Computed values

According to r²SCAN, tetragonal NaAlGe in #129 has an average atomic basin volume of sodium from Bader analysis of 10.3 Å3, an average atomic basin volume of aluminum from Bader analysis of 9.5 Å3 and an average atomic basin volume of germanium from Bader analysis of 43.3 Å3.

At the r²SCAN level, cubic Mn2CrGe in #216 shows a dip position in the reflection spectrum of 460 nm and a dip reflectivity R_dip of 38 %.

According to r²SCAN+rVV10, rhombohedral Cs3La3CeS8 in #166 has a calculated E_g of 1.50 eV.

At the r²SCAN level, ZrFe4Ir in F-43m shows a free-carrier plasma energy without interband screening of 3.28 eV, a lowest volume plasmon energy E_p of 10.03 eV, a LSPR quality factor −ε′/ε″ (λ = 633 nm) of 0.15, an α_s (opaque sample) of 40 %, a T_vis of a 10 nm film of 19 % and an absorptive part ε_2 of the interband dielectric function averaged from 800 to 2500 nm of 45.

According to r²SCAN+rVV10, triclinic C28H32N6 in #2 has a B_0 of 11 GPa.

According to r²SCAN, rhombohedral CuFe3Cr8S16 in #160 has an E_f of -0.93 eV/atom.

At the r²SCAN level, the 99Ru Mössbauer spectrum of SnRuIrO6 in P42nm shows a δ_IS (Ru, rel. to Ru metal) of -0.26 mm/s, a quadrupole coupling eQV_zz at the Ru site of 1.16 mm/s, a V_zz(Ru) of 15.0 ×10²¹ V/m² and an EFG asymmetry parameter η at the Ru site of 0.06.

At the r²SCAN level, orthorhombic Zr5Bi in #65 (remark: metallic, and in good metals electrons carry most of the heat) shows a Pugh's ratio B/G of 3.09, a compressional wave velocity of 4.13 km s⁻¹, a transverse sound velocity of 1.96 km s⁻¹, a Debye-averaged speed of sound of 2.21 km s⁻¹, a Debye temperature θ_D of 230 K and a glass limit of κ_lat of 0.55 W/m-K.

At the r²SCAN level, monoclinic KZn(BH4)Cl2 in #11 shows a Zn NQCC (absolute value) of 28.9 MHz, a maximum zinc nuclear quadrupole resonance (NQR) frequency of 8.47 MHz, a V_zz(B) of -1.12 ×10²¹ V/m², an EFG asymmetry parameter η at the B site of 0.09, a B NQCC (absolute value) of 1.10 MHz and a maximum boron nuclear quadrupole resonance (NQR) frequency of 0.548 MHz.

According to r²SCAN, monoclinic La4Ti3O8S4 in #5 has a 44 component of the elastic stiffness tensor in Voigt notation of 75.0 GPa, a 55 component of the elastic stiffness tensor in Voigt notation of 59.1 GPa, a 66 component of the elastic stiffness tensor in Voigt notation of 53.5 GPa, a 15 component of the elastic stiffness tensor in Voigt notation of 15.0 GPa, a 25 component of the elastic stiffness tensor in Voigt notation of 3.0 GPa and a 35 component of the elastic stiffness tensor in Voigt notation of 8.4 GPa.

According to r²SCAN, KV2IO8 in C2/m has an electron effective mass along b of 0.63 m0, an electron mass parallel to the a-axis of 0.98 m0 and an effective mass of electrons along the ab-plane normal of 18 m0.

According to r²SCAN+rVV10 shifted to the HSE06 gap, trigonal SrCu2Te2 in #164 has a calculated excess of the optical onset over the energy gap of 0.56 eV, an absorption threshold for vertical transitions at α = 10 μm⁻¹ of 2.89 eV, an α_direct at λ = 589 nm of 0.12 per μm and an ideal solar cell efficiency for a 0.5 μm thick absorber with direct absorption only of 12.6 %.

According to r²SCAN, monoclinic RuSi in #14 has a ρλ product along the least favorable axis of 33.8 ×10⁻¹⁶ Ω m².

At the r²SCAN+rVV10 level, recoil-free γ-ray resonance absorption by europium-151 in orthorhombic Eu3InP3 in #62 shows an average isomer shift relative to EuF3 of -9.3 mm/s.

At the r²SCAN+rVV10 level, RbLuMnSe3 in Cmcm shows a distance to the convex hull of 0.0 meV/atom, a crystal binding energy relative to isolated atoms of 4.46 eV/atom and a D_calc of 5.53 g/cm3.

According to r²SCAN shifted to the HSE06 gap, trigonal CaMg2FeH8 in #164 has an absorption threshold for vertical transitions at α = 1 μm⁻¹ of 4.48 eV, a calculated excess of the optical onset over the energy gap of 0.90 eV, an absorption threshold for vertical transitions at α = 10 μm⁻¹ of 5.63 eV, an α_direct at λ = 589 nm of 0.00 per μm and an ideal solar cell efficiency for a 0.5 μm thick absorber with direct absorption only of 0.0 %.